Crystal & Symmetry & System & Method & Average volume per atom [Å^3/atom] \\
\hline
LiCaN & P42/mmc & - & GGA-PBEsol & 15.1 \\
PtZr$_2$Si$_2$ & Immm & - & HSE & 16.8 \\
GaAgPd$_4$P & P4/mmm & - & r²SCAN-L & 15.5 \\
CuAu$_2$ & I4/mmm & - & HISS & 15.7 \\
Y2Ga2AlN5 & R-3m & - & r²SCAN & 11.2 \\
MgAu2O4 & I41/a & - & r²SCAN & 11.8 \\
aluminum diboride & P6/mmm & - & r²SCAN+D3(BJ)-ATM & 8.4 \\
GaTi$_2$Ge$_3$ & Amm2 & ε$_{biax}$ = +1.6% in the (001) plane & HSEsol & 15.6 \\